## ZnHg3Te4 in I-42m
r²SCAN+rVV10 results
volume: 32.9 Å³/atom

## CaCoSi2 in Pbcm, (100) surface, no spin
DFT-r2SCAN results
work function: 3.67 eV

## ZrSmO2N in Pmn21
DD-RSH-CAM results
remark: 4f levels left out
theoretical band gap: 4.28 eV

## Ni16Ta6Ge3As4 in I4/mmm, carbon interstitial defect (C_i)
DFT-r2SCAN results
binding energy of one added C atom: 2.53 eV
volume that one added C atom takes up: 0.8 Å³
change of the cell's net moment with one C atom added: 0.00 μB

## GaScO3 in Pna21
DFT-r2SCAN results
electronic permittivity: 4.00
lowest optical vibration at Γ: 96 cm⁻¹
highest vibration at Γ, with the longitudinal shift: 787 cm⁻¹

## SrPd2Bi2 in P4/nmm
DFT-r2SCAN results
net moment: 0.00 μB/atom

## Mg7Rb2Te8 in P-4m2
r²SCAN+rVV10 results
density: 3.86 g/cm³
energy above competing phases: 57 meV/atom
cohesive energy: 3.08 eV/atom

## Al5Mg3BiTe9 in P1
DFT-HSE06 results
theoretical least direct gap: 2.61 eV
theoretical band gap with spin-orbit coupling: 2.29 eV

## SnOF2 in Pnma
an optimally tuned hybrid with spin-orbit coupling results
theoretical band gap: 5.82 eV

## AlLa3O in Pm-3m
DFT-r2SCAN results
net moment: 0.00 μB/atom

## Pd3MgTe4 in P-3m1
DFT-PBEsol results
volume: 22.1 Å³/atom

## Mn4PbGe in P4/nmm
DFT-r2SCAN results
energy of formation: 0.06 eV/atom